rev-vdW-DF2 predicts that hafnium(III) iodide (HfI₃) in P6₃/mcm (remark: not checked against measurements; has imaginary modes) has a ΔfG at T = 200 °C, harmonic, referenced to Hf(s) + I2(g) at p(I2) = 1 bar of -0.864 eV/atom, a ΔfG at T = 300 °C, harmonic, referenced to Hf(s) + I2(g) at p(I2) = 1 bar of -0.806 eV/atom and a ΔfG at T = 400 °C, harmonic, referenced to Hf(s) + I2(g) at p(I2) = 1 bar of -0.748 eV/atom.
rev-vdW-DF2 gives L10 ZnPd (remark: not checked against measurements; counts from a falsely ferromagnetic state of an element) a free energy of formation at 200 °C from harmonic phonons of -0.550 eV/atom, a free energy of formation at 300 °C from harmonic phonons of -0.547 eV/atom and a free energy of formation at 400 °C from harmonic phonons of -0.544 eV/atom.
rev-vdW-DF2 gives hafnium(III) bromide (HfBr₃) in P6₃/mcm (remark: not checked against measurements; has imaginary modes; open d shells are described poorly without a U) a ΔfG at T = 200 °C, harmonic, referenced to Hf(s) + Br₂(g) at p(Br₂) = 1 bar of -1.249 eV/atom, a ΔfG at T = 300 °C, harmonic, referenced to Hf(s) + Br₂(g) at p(Br₂) = 1 bar of -1.191 eV/atom and a ΔfG at T = 400 °C, harmonic, referenced to Hf(s) + Br₂(g) at p(Br₂) = 1 bar of -1.135 eV/atom.
RPBE//rev-vdW-DF2 predicts that Ti7O13 in P-1 (remark: not checked against measurements; has imaginary modes; open d shells are described poorly without a U; a lower electronic state may exist) has a ΔfG at T = 200 °C, harmonic, referenced to Ti(s) + O₂(g) at p(O₂) = 1 bar of -2.507 eV/atom, a ΔfG at T = 300 °C, harmonic, referenced to Ti(s) + O₂(g) at p(O₂) = 1 bar of -2.447 eV/atom and a ΔfG at T = 400 °C, harmonic, referenced to Ti(s) + O₂(g) at p(O₂) = 1 bar of -2.388 eV/atom.
r2SCAN+rVV10//rev-vdW-DF2 gives γ-Ni₃₁Si₁₂ (remark: not checked against measurements) a free energy of formation at 200 °C from harmonic phonons of -0.483 eV/atom, a free energy of formation at 300 °C from harmonic phonons of -0.485 eV/atom and a free energy of formation at 400 °C from harmonic phonons of -0.487 eV/atom.
rev-vdW-DF2 predicts that WB4 in P63/mmc (remark: not checked against measurements) has a free energy of formation at 200 °C from harmonic phonons of -0.245 eV/atom, a free energy of formation at 300 °C from harmonic phonons of -0.245 eV/atom and a free energy of formation at 400 °C from harmonic phonons of -0.245 eV/atom.
rev-vdW-DF2 gives tolbachite (CuCl2) in C2/m (remark: not checked against measurements; open d shells are described poorly without a U) a ΔfG at T = 200 °C, harmonic, referenced to Cu(s) + Cl₂(g) at p(Cl₂) = 1 bar of -0.391 eV/atom, a ΔfG at T = 300 °C, harmonic, referenced to Cu(s) + Cl₂(g) at p(Cl₂) = 1 bar of -0.343 eV/atom and a ΔfG at T = 400 °C, harmonic, referenced to Cu(s) + Cl₂(g) at p(Cl₂) = 1 bar of -0.296 eV/atom.
optB88-vdW//rev-vdW-DF2 gives ditantalum boride (Ta₂B) in I4/mcm (remark: not checked against measurements; has imaginary modes) a free energy of formation at 200 °C from harmonic phonons of -0.491 eV/atom, a free energy of formation at 300 °C from harmonic phonons of -0.489 eV/atom and a free energy of formation at 400 °C from harmonic phonons of -0.487 eV/atom.
RPBE//rev-vdW-DF2 predicts that skutterudite iridium triphosphide (remark: not checked against measurements) has a ΔGf at T = 200 °C (harmonic, reference states: solid Ir, black P) of -0.630 eV/atom, a ΔGf at T = 300 °C (harmonic, reference states: solid Ir, black P) of -0.623 eV/atom and a ΔGf at T = 400 °C (harmonic, reference states: solid Ir, black P) of -0.615 eV/atom.
r2SCAN+rVV10//rev-vdW-DF2 predicts that WO2F2 in Cmcm (remark: not checked against measurements; has imaginary modes) has a harmonic free energy of formation at 200 °C from solid W and O₂ gas at 1 bar and F₂ gas at 1 bar of -2.300 eV/atom, a harmonic free energy of formation at 300 °C from solid W and O₂ gas at 1 bar and F₂ gas at 1 bar of -2.234 eV/atom and a harmonic free energy of formation at 400 °C from solid W and O₂ gas at 1 bar and F₂ gas at 1 bar of -2.168 eV/atom.
RPBE//rev-vdW-DF2 predicts that pentavanadium trisilicide (V₅Si₃) in I4/mcm (remark: not checked against measurements) has a free energy of formation at 200 °C from harmonic phonons of -0.544 eV/atom, a free energy of formation at 300 °C from harmonic phonons of -0.538 eV/atom and a free energy of formation at 400 °C from harmonic phonons of -0.533 eV/atom.
rev-vdW-DF2 gives marcasite-type RuP2 in Pnnm (remark: not checked against measurements) a ΔGf at T = 200 °C (harmonic, reference states: solid Ru, black P) of -0.602 eV/atom, a ΔGf at T = 300 °C (harmonic, reference states: solid Ru, black P) of -0.596 eV/atom and a ΔGf at T = 400 °C (harmonic, reference states: solid Ru, black P) of -0.591 eV/atom.
rev-vdW-DF2 predicts that gamma′-trinickel aluminide in Pm3̄m (remark: not checked against measurements) has a free energy of formation at 200 °C from harmonic phonons of -0.431 eV/atom, a free energy of formation at 300 °C from harmonic phonons of -0.430 eV/atom and a free energy of formation at 400 °C from harmonic phonons of -0.428 eV/atom.
r2SCAN+rVV10//rev-vdW-DF2 gives epsilon-dititanium nitride (remark: not checked against measurements) a ΔfG at T = 200 °C, harmonic, referenced to Ti(s) + N₂(g) at p(N₂) = 1 bar of -1.346 eV/atom, a ΔfG at T = 300 °C, harmonic, referenced to Ti(s) + N₂(g) at p(N₂) = 1 bar of -1.310 eV/atom and a ΔfG at T = 400 °C, harmonic, referenced to Ti(s) + N₂(g) at p(N₂) = 1 bar of -1.274 eV/atom.
r2SCAN+rVV10//rev-vdW-DF2 predicts that alpha-moly disilicide in I4/mmm (remark: not checked against measurements) has a free energy of formation at 200 °C from harmonic phonons of -0.485 eV/atom, a free energy of formation at 300 °C from harmonic phonons of -0.482 eV/atom and a free energy of formation at 400 °C from harmonic phonons of -0.480 eV/atom.
r2SCAN+rVV10//rev-vdW-DF2 gives pentascandium octachloride (Sc₅Cl₈) in C2/m (remark: not checked against measurements; has imaginary modes; open d shells are described poorly without a U; counts from a magnetic state of an element, which rev-vdW-DF2 finds nonmagnetic) a ΔfG at T = 200 °C, harmonic, referenced to Sc(s) + Cl₂(g) at p(Cl₂) = 1 bar of -1.879 eV/atom, a ΔfG at T = 300 °C, harmonic, referenced to Sc(s) + Cl₂(g) at p(Cl₂) = 1 bar of -1.830 eV/atom and a ΔfG at T = 400 °C, harmonic, referenced to Sc(s) + Cl₂(g) at p(Cl₂) = 1 bar of -1.781 eV/atom.
r2SCAN+rVV10//rev-vdW-DF2 predicts that V6Si5 in Ibam (remark: not checked against measurements) has a free energy of formation at 200 °C from harmonic phonons of -0.565 eV/atom, a free energy of formation at 300 °C from harmonic phonons of -0.560 eV/atom and a free energy of formation at 400 °C from harmonic phonons of -0.555 eV/atom.
RPBE//rev-vdW-DF2 gives titanium diphosphide (TiP₂) in Pnma (remark: not checked against measurements) a ΔGf at T = 200 °C (harmonic, reference states: solid Ti, black P) of -0.786 eV/atom, a ΔGf at T = 300 °C (harmonic, reference states: solid Ti, black P) of -0.780 eV/atom and a ΔGf at T = 400 °C (harmonic, reference states: solid Ti, black P) of -0.775 eV/atom.
optB88-vdW//rev-vdW-DF2 predicts that Rh₃P₂ in P4̄m2 (remark: not checked against measurements; has imaginary modes) has a ΔGf at T = 200 °C (harmonic, reference states: solid Rh, black P) of -0.633 eV/atom, a ΔGf at T = 300 °C (harmonic, reference states: solid Rh, black P) of -0.635 eV/atom and a ΔGf at T = 400 °C (harmonic, reference states: solid Rh, black P) of -0.637 eV/atom.
r2SCAN+rVV10//rev-vdW-DF2 predicts that Zr₃Si in P4₂/n (remark: not checked against measurements) has a free energy of formation at 200 °C from harmonic phonons of -0.607 eV/atom, a free energy of formation at 300 °C from harmonic phonons of -0.605 eV/atom and a free energy of formation at 400 °C from harmonic phonons of -0.602 eV/atom.
rev-vdW-DF2 gives r-Al₂Ti (remark: not checked against measurements) a free energy of formation at 200 °C from harmonic phonons of -0.405 eV/atom, a free energy of formation at 300 °C from harmonic phonons of -0.399 eV/atom and a free energy of formation at 400 °C from harmonic phonons of -0.392 eV/atom.
RPBE//rev-vdW-DF2 predicts that Sc3P2 in Pnma (remark: not checked against measurements) has a ΔGf at T = 200 °C (harmonic, reference states: solid Sc, black P) of -1.257 eV/atom, a ΔGf at T = 300 °C (harmonic, reference states: solid Sc, black P) of -1.252 eV/atom and a ΔGf at T = 400 °C (harmonic, reference states: solid Sc, black P) of -1.248 eV/atom.
rev-vdW-DF2 gives Nb2Al in P42/mnm (remark: not checked against measurements) a free energy of formation at 200 °C from harmonic phonons of -0.256 eV/atom, a free energy of formation at 300 °C from harmonic phonons of -0.250 eV/atom and a free energy of formation at 400 °C from harmonic phonons of -0.245 eV/atom.
RPBE//rev-vdW-DF2 predicts that Ta₃B₄ in Immm (remark: not checked against measurements) has a free energy of formation at 200 °C from harmonic phonons of -0.756 eV/atom, a free energy of formation at 300 °C from harmonic phonons of -0.753 eV/atom and a free energy of formation at 400 °C from harmonic phonons of -0.750 eV/atom.